Simulation summary

| Crystal | Symmetry | Method | Result |
|---|---|---|---|
| Fr2LuAgF6 | #225 | r2SCAN | energy above hull 0.0 meV/atom; density 7.12 g/cm³; formation energy with spin-orbit coupling -3.170 eV/atom |
| La2Co3IrAs4 | #115 | r2SCAN | field gradient Vzz (La) -2.51 ×10²¹ V/m²; field gradient's asymmetry (La) 0.98; quadrupole coupling size (La) 12.5 MHz; highest NQR line (La) 2.40 MHz |
| C13H14Br2 | P-1 | HSE06 | calculated band gap 5.28 eV |
| fergusonite lutetium niobate | - | r2SCAN | mean electron mass 2.20 m_e |
| Mn3Al4 | #12 | r2SCAN | nearest neighbours (Mn–Mn) 2.65 Å; nearest neighbours (Al–Al) 2.66 Å; nearest neighbours (Mn–Al) 2.68 Å |
| K2ScUTe4 | P2/m | r2SCAN+rVV10 | net moment 0.00 μB/atom |
| Ba2VSe3F2 | #62 | r2SCAN | energy above hull 0.0 meV/atom; cohesive energy 4.76 eV/atom; density 5.02 g/cm³ |
| Tl2UBr6 | #2 | r2SCAN+rVV10 | energy of formation -1.34 eV/atom |
| Ba2Pd2Ga | #15 | r2SCAN | plasma frequency 2.25 eV; rms Fermi velocity 4.31 ×10⁵ m/s; resistivity times mean free path 45.8 ×10⁻¹⁶ Ω m²; lowest plasma frequency 1.51 eV; highest plasma frequency 3.00 eV; resistivity times mean free path along best axis 27.5 ×10⁻¹⁶ Ω m² |
| V2MnSi6 | #21 | r2SCAN | volume 12.1 Å³/atom |
| NbRuB3 | #63 | r2SCAN | plasma frequency 3.84 eV; rms Fermi velocity 3.91 ×10⁵ m/s; resistivity times mean free path 14.6 ×10⁻¹⁶ Ω m²; lowest plasma frequency 2.69 eV; highest plasma frequency 5.07 eV; resistivity times mean free path along best axis 8.66 ×10⁻¹⁶ Ω m² |
| SrPd5P3 | #63 | r2SCAN | absorption of a small sphere in water (400 to 700 nm) 22 μm²/μm³; absorption of a small sphere in water (700 to 1350 nm) 5.8 μm²/μm³ |
| V4MoRu | #123 | r2SCAN | plasma frequency 5.58 eV; rms Fermi velocity 6.03 ×10⁵ m/s; resistivity times mean free path 10.1 ×10⁻¹⁶ Ω m²; lowest plasma frequency 4.53 eV; highest plasma frequency 6.03 eV; resistivity times mean free path along best axis 8.63 ×10⁻¹⁶ Ω m² |
| orthorhombic potassium thioantimonate | - | r2SCAN+rVV10 | mean electron mass 1.00 m_e |
| Ca2PdCu3Sn4 | #115 | r2SCAN | mean Bader basin volume (Ca) 15.1 Å³; mean Bader basin volume (Pd) 23.1 Å³; mean Bader basin volume (Cu) 18.5 Å³; mean Bader basin volume (Sn) 26.4 Å³ |
| Li4LaCu3F12 | #204 | HSE06 | calculated gap of one spin 6.98 eV |